PET-OMAD-S (machine-learned potential) run on germanium telluride, two-dimensional crystal (remark: without LO-TO splitting) finished: top zone-centre optical mode = 194 cm⁻¹
PBE+D3(BJ) run on NbWSe4 (C2/m, #12), (100) biaxial strain, ε = +2% (remark: doubtful) finished: average DOS within approximately ±0.4 eV of the Fermi level = 0.461 states/eV per atom
PBEsol run on HfZrSi2O8 (I-4m2, #119), (001) biaxial strain, ε = -4.5% finished: cell volume per atom = 10.2 Å³/atom
PBEsol run on Pt5InSi (P4/mmm, #123) finished: average DOS within approximately ±0.2 eV of the Fermi level = 0.434 states/eV per atom
LDA run on ZrBeSi (P63/mmc, #194), (11-20) biaxial strain, ε = -1% finished: total energy per atom referenced to zero strain = 3.013 meV atom⁻¹, avg. in-plane stress (+ = tension) = -3.566 GPa
r2SCAN run on Y2AlSi2 (Immm), -0.75% biaxial strain in the (001) plane finished: distance from Si to its farthest first-shell neighbor = 2.602 angstrom, strain along the (001) plane normal = 0.437 %
r2SCAN run on TiSiO4 (P63mc) finished: cell volume per atom = 20.5 Å³/atom
PBE run on Ti2CN (R-3m, #166), (0001) biaxial strain, ε = -3% finished: average DOS within approximately ±0.2 eV of the Fermi level = 0.315 states/eV per atom, total energy per atom referenced to zero strain = 33.12 meV atom⁻¹, avg. in-plane stress (+ = tension) = -18.67 GPa
PBE+U run on ZrNbF6 (Fm-3m, #225), lattice parameters set to ZrVF6 values finished: average DOS within approximately ±0.2 eV of the Fermi level = 1.027 states/eV per atom
PBE run on CdGaGeH (P3m1) (remark: doubtful) finished: mean distance to the closest neighbouring atom = 2.108 angstrom
PBEsol run on HfVO4 (I-4m2), started as I-4m2 finished: enthalpy of formation = -2.96 eV atom⁻¹
PBE run on Mo2CoNiP2 (P-62m, #189), under 6 GPa pressure finished: volume change = -2.285 %
SevenNet-l3i5 (machine-learned potential) run on MgZnGa4O8 (F-43m), on the lattice of MgZnAl4O8 finished: bulk modulus K = 260 GPa
PBE run on Cs3CoBr5 (I4/mcm, #140), under biaxial strain of +2% in the (001) plane, other dimensions fixed finished: mean distance to the closest neighbouring atom = 3.001 angstrom, shortest center-to-vertex distance in the Co coordination polyhedron = 2.405 angstrom, distance from Co to its farthest first-shell neighbor = 2.405 angstrom
HSE06+D3(BJ) run on AgP2BiTe6, sheet (remark: doubtful) finished: ionisation energy = 5.76 eV
PBE run on MgCoO2 (Cm, #8), (100) biaxial strain, ε = -1% finished: magnetic moment per atom = 0.00 μB per atom
PBE run on ordered Sc0.5Ga0.5N (R-3m, #166), lattice parameters set to ScAlN2 values finished: second-order elastic constant C33 = 505.0 GPa, second-order elastic constant C44 = 131.8 GPa
PET-OMat-S+D3(BJ) (machine-learned potential) run on ordered AlSe0.5S0.5 (P-6m2, #187) finished: bulk modulus K = 32 GPa
PBEsol run on yttrium niobate (P21, #4) finished: length of lattice vector a = 5.158 angstrom, lattice constant b = 5.177 angstrom, length of lattice vector c = 5.333 angstrom, mass per unit volume = 5.789 g/cm³, mean distance to the closest neighbouring atom = 2.016 angstrom, β (conventional cell) = 98.01 °; vs measured: YNbO4 (β-fergusonite, C2/c): density 5.57 g/cm³ (calculated from cell)
r2SCAN run on HfW2TiSi8 (Amm2, #38) (remark: doubtful: it includes the strain energy of another functional's geometry) finished: enthalpy of formation = -0.18 eV atom⁻¹
PBEsol run on ordered CdS0.6Se0.4 (R3m, #160), (11-20) biaxial strain, ε = -1.5% finished: length of lattice vector a = 4.160 angstrom, length of lattice vector c = 50.62 angstrom, mass per unit volume = 5.276 g/cm³, mean distance to the closest neighbouring atom = 2.530 angstrom, shortest center-to-vertex distance in the Se coordination polyhedron = 2.594 angstrom, distance from Se to its farthest first-shell neighbor = 2.620 angstrom
PBE run on FeTeSe (Pmn21, #31), (001) biaxial strain, ε = +1% finished: length of lattice vector a = 3.796 angstrom, lattice constant b = 5.072 angstrom, length of lattice vector c = 6.009 angstrom, mass per unit volume = 7.532 g/cm³, mean distance to the closest neighbouring atom = 2.455 angstrom, shortest center-to-vertex distance in the Se coordination polyhedron = 2.426 angstrom
LAK run on Pb3HfZr2O9 (P3m1), +3% biaxial strain in the (0001) plane, other dimensions held finished: average electron effective mass = 0.41 m_e
PBE+D2 run on FeRu (P4/mmm, #123), uniaxial strain ε = -1% along [100] (remark: doubtful) finished: theoretical Eg = 0.00 eV